DFT results

## BaRu2As2, (101) film, about 8 Å thick (on the ordered crystal's own axes), with Bi for the outermost As
BLYP results
work function: 3.85 eV

## SrTiIr in P4/nmm, (1 0 0) surface, thickness t = 4.3 Å
PBEsol results
work function: 2.54 eV

## CdCoOS, (100)-oriented film, ≈11-Å-thick layer, indices in the ordered crystal's lattice basis
PBEsol results
work function: 4.66 eV

## SnGeSSe in Pmmn, (100) surface, 6.0 Å film
HISS results
remark: doubtful
work function: 4.27 eV